Calculated properties

- hexagonal aluminum nitride (P6<sub>3</sub>mc, #186), intrinsic I<sub>2</sub> fault on the (0001) plane, free-electron density of 2×10²⁰ /cm³: DFT (r2SCAN) (remark: not checked against measurements) planar fault energy 157 mJ/m²